Computed values

DFT-r2SCAN gives the (0 1 -1) triclinic Ta35WN18 surface (space group P1) a surface energy per unit area of 2.81 J m⁻².
DFT-r2SCAN gives the (1 1 1) orthorhombic SrLaNiCu2 surface (space group Cmcm) (spin-restricted) a surface energy per unit area of 0.79 J m⁻².
DFT-r2SCAN gives the (1 1 -1) triclinic TlCuZn12S14 surface (space group P1) (remark: may be polar) a surface energy per unit area of 0.63 J m⁻².
DFT-r2SCAN gives the (20-23) surface of CaHgSn (space group P63mc) a surface energy per unit area of 0.78 J m⁻².
DFT-r2SCAN gives the (010) surface of AgCdGaTe3 (space group Cm) a surface energy per unit area of 0.24 J m⁻².
DFT-r2SCAN gives the (1 2 1) tetragonal BeZnSn2As4 surface (space group I-4) a surface energy per unit area of 0.78 J m⁻².
r²SCAN+rVV10 predicts that the (01-13) trigonal Sr2CaF6 surface (space group P-3m1) has a surface energy per unit area of 0.66 J m⁻².
DFT-r2SCAN predicts that the (114) surface of ZnPdO2 (space group P42/mmc) has a surface energy per unit area of 1.29 J m⁻².
DFT-r2SCAN gives the (0001) rhombohedral Ga12Al11ReN24 surface (space group R3) (remark: may be polar) a surface energy per unit area of 2.04 J m⁻².
DFT-r2SCAN gives the (1 2 0) surface plane of orthorhombic NaSr(BF4)(SO4) (space group Pmmn) a surface energy per unit area of 0.31 J m⁻².
DFT-r2SCAN gives the (100) surface of Hf2ZrTa2Fe2Os5Ir3Al5 (space group C2) (no spin) (remark: may be polar) a surface energy per unit area of 3.07 J m⁻².
DFT-r2SCAN gives the (1 1 0) tetragonal LiGdGeSiN4 surface (space group I-4) (remark: may be polar) a surface energy per unit area of 2.04 J m⁻².
DFT-PBEsol predicts that the (1 1 6) tetragonal Sc5Hf2Ta3Os10 surface (space group I4/mmm) has a surface energy per unit area of 3.12 J m⁻².
DFT-r2SCAN gives the (10-14) rhombohedral Be3BN3 surface (space group R3m) (remark: may be polar) a surface energy per unit area of 1.80 J m⁻².
DFT-r2SCAN gives the (110) surface of FeGa4 (space group Im-3m) a surface energy per unit area of 1.13 J m⁻².
DFT-r2SCAN gives the (0 0 1) tetragonal PdSn2 surface (space group P4/mbm) a surface energy per unit area of 0.73 J m⁻².